## Al4Ru6WTi [Pmmm, orthorhombic], 1 + 1 superlattice
PET-MAD-S 1.6 (machine-learned potential) results
volume: 13.8 Å³/atom

## SnSrN2 [I-42d, tetragonal]
PET-OMat-S (machine-learned potential) results
formation energy: -0.39 eV/atom

## BSi2As [I-42d, tetragonal]
PET-MAD-S 1.6 (machine-learned potential) results
volume: 16.2 Å³/atom

## Ag2Sb2TeSe [P21/c, monoclinic], 2 + 2 superlattice
hybrid DFT (HSE06) results
remark: doubtful: it includes the strain energy of another functional's geometry
formation energy: -0.14 eV/atom

## RuKCsI6 [F-43m, cubic], 1 + 1 superlattice
SevenNet-l3i5 (machine-learned potential) results
bulk modulus: 8 GPa

## NiCoPt2Pd2 [P21/m, monoclinic], 2 + 2 superlattice
DFT-PBEsol results
density: 14.80 g/cm³
mean distance to the nearest neighbour: 2.581 Å
lattice constant a: 5.392 Å
lattice constant b: 2.695 Å
lattice constant c: 22.25 Å
β of the conventional cell: 90.00 °

## SmScP2 [R-3m]
DFT-PBEsol results
magnetic moment: 1.29 μB/atom

## titanium orthosilicate (TiSiO4) [I41md, tetragonal]
DFT (r2SCAN) results
density: 4.254 g/cm³
mean distance to the nearest neighbour: 1.788 Å
lattice constant a: 6.183 Å
lattice constant c: 5.715 Å
mean distance from Ti to its 6 nearest neighbours: 1.943 Å

## GaNi3Te2, nanosheet, two layers, parallel, Te over Te
rVV10 results
density of states within about 0.2 eV of the Fermi level: 0.691 states/eV per atom
binding energy of the two layers: 0.392 J/m²

## Ni2WCrBa2As4 [C222, orthorhombic], 1 + 1 superlattice
TM results
density of states within about 0.4 eV of the Fermi level: 0.549 states/eV per atom
spin polarisation near the Fermi level: 16.83 %
largest spin moment on one atom: 2.918 μB

## BiSnIn4Au4 [P3m1, trigonal], 2 + 2 superlattice
DFT-PBEsol results
remark: doubtful: differences from other cells or methods may come from unequal k-meshes, smearings or other settings
density of states within about 0.4 eV of the Fermi level: 0.430 states/eV per atom

## WC-type ruthenium carbide
DFT-PBEsol results
volume: 9.6 Å³/atom

## Sn2Mg2Pb2Te3Se3 [Pc, monoclinic], 2 + 2 superlattice
rMS-RPBEl results
electron effective mass: 0.26 m_e

## BiNbO4 [Cmc21]
DFT-PBEsol results
formation energy: -2.21 eV/atom

## NiCuNb [Imma, orthorhombic], 1 + 1 superlattice
SevenNet-l3i5 (machine-learned potential) results
elastic Debye temperature: 377.7 K

## CrB-type yttrium monosilicide
mBEEF results
density of states within about 0.4 eV of the Fermi level: 0.497 states/eV per atom

## TiZrMg2O6 [R3, rhombohedral], 2 + 2 superlattice
DFT (r2SCAN) results
volume: 10.8 Å³/atom

## Pt3Nb [I4/mmm, tetragonal]
SCAN+rVV10 results
remark: doubtful: it includes the strain energy of another functional's geometry
formation energy: -0.80 eV/atom

## SnGaPtBaGe [Amm2, orthorhombic], 2 + 2 superlattice
DFT (r2SCAN) results
density: 8.386 g/cm³
mean distance to the nearest neighbour: 2.731 Å
lattice constant a: 13.31 Å
lattice constant b: 6.639 Å
lattice constant c: 10.64 Å
mean distance from Sn to its 4 nearest neighbours: 2.806 Å

## Ga2Pt4VZr [P-3m1, trigonal], 2 + 2 superlattice
HSE03 results
density of states within about 0.4 eV of the Fermi level: 0.361 states/eV per atom

## NiMnCo2Fe4 [Pmmm, orthorhombic], 1 + 1 superlattice
DFT (LDA) results
remark: doubtful
magnetic moment: 0.75 μB/atom

## Mo2VSi3C6 [P3m1, trigonal]
OFR2 results
density of states within about 0.4 eV of the Fermi level: 0.447 states/eV per atom

## Ti10VCr [P-62m], 1 + 1 superlattice
TM results
density of states within about 0.4 eV of the Fermi level: 1.387 states/eV per atom
spin polarisation near the Fermi level: 12.23 %
largest spin moment on one atom: 2.684 μB

## GaAlHgAgO4 [P3m1, trigonal], 1 + 1 superlattice
DFT (LDA) results
calculated band gap: 0.00 eV

## Hf2CTe [R3m, rhombohedral]
DFT (r2SCAN) results
volume: 17.5 Å³/atom

## Ga2AuRe [Pmma, orthorhombic]
PET-OMat-S (machine-learned potential) results
formation energy: 0.09 eV/atom

## SnSiO4 [I-4m2, tetragonal]
rigid-ion Morse (force field) results
volume: 11.1 Å³/atom

## CrGeO2 [R-3m, rhombohedral]
DFT-PBEsol results
calculated band gap: 0.00 eV

## Cu2AlGaO4 [P-3m1], 1 + 1 superlattice
hybrid DFT (HSE06) results
volume: 10.5 Å³/atom

## Pb3SnSe2S2 [Pmm2], 1 + 1 superlattice
WC results
remark: doubtful
formation energy: -0.58 eV/atom

## Ga2NiCo [P4/mmm, tetragonal], 3 + 3 superlattice
DFT (LDA) results
density of states within about 0.4 eV of the Fermi level: 0.539 states/eV per atom
spin polarisation near the Fermi level: 2.63 %
largest spin moment on one atom: 0.297 μB

## AlV3 [Pm-3n, cubic]
DFT (r2SCAN) results
formation energy: -0.16 eV/atom